Computed values

Formula, Space group, Method, Hill-averaged shear modulus GH [GPa], Young's modulus (Voigt–Reuss–Hill average) [GPa], Γ-point frequency of the computational cell's topmost phonon branch [cm^-1], ΔE_mix vs. I-4m2 B5N4P and I-4m2 B5N4As [meV atom⁻¹], ν (Hill average), Calculated Vickers hardness (empirical relation) [GPa]
B10N8AsP, C222, PET-OMat-S (machine-learned potential), 225.8, 535.8, 1115, 0.687, 0.186, 34.10